## PdPtGeSi (space group P21), 2 + 2 superlattice
DFT-PBE results
ΔHf: -0.53 eV/atom

## Co2NiCu (space group P2/m)
DFT (LDA) results
remark: doubtful: it includes the strain energy of another functional's geometry
ΔHf: 0.10 eV/atom

## Li4Hf2TaV (space group Pmm2), periodic 1/1 multilayer
PET-OMAD-S (machine-learned potential) results
ΔHf: 0.42 eV/atom

## CdHgAs4 (space group F222), periodic 1/1 multilayer
PET-OMAD-S (machine-learned potential) results
ΔHf: 0.01 eV/atom

## Rb2Au6P2IBr (space group P3m1), periodic 1/1 multilayer
SevenNet-l3i5 (machine-learned potential) results
ΔHf: -0.37 eV/atom

## ZnCCo3 (space group Pm-3m)
DFT-PBE results
ΔHf: -0.04 eV/atom

## CoNiSi4 (space group R-3m)
DFT-PBEsol results
ΔHf: -0.56 eV/atom

## ScInN2 (space group P3m1), periodic 2/2 multilayer
PET-OMAD-S (machine-learned potential) results
ΔHf: -0.90 eV/atom